- Pb3Hf2TiO9 (space group P3m1), Sb substituting for Hf (site 1 of 2), 1 in 4: LDA+U calculated widest gap in the density of states around EF 1.966 eV, calculated HOMO-LUMO energy gap ΔEHL 0.169 eV
- MgHgZn4Te6 (space group P3m1), zinc-site aluminum (Al(Zn)) (site 2 of 4), 6.25% Al-doped: BEEF-vdW calculated widest gap in the density of states around EF 0.253 eV, calculated HOMO-LUMO energy gap ΔEHL 0.000 eV